DFT results

| Formula | System | Theory | Remark | Nuclear quadrupole coupling constant C_Q of ⁷¹Ga [MHz] | η (EFG) |
|---|---|---|---|---|---|
| amorphous InGaZnO4 of low density (5.24 g/cm³) | Ga atom (bonded to 4 O; 3.69 Å from the defect) at interstitial H (charge -1; as H on metal; nearest metals Ga at 1.6 Å, Zn at 1.7 Å, In at 3.3 Å, Ga at 3.4 Å and In at 3.4 Å) | r2SCAN meta-GGA | such values missed their lab check; a learned potential made the glass; usually not the lowest form at this charge | -15.6 | 0.57 |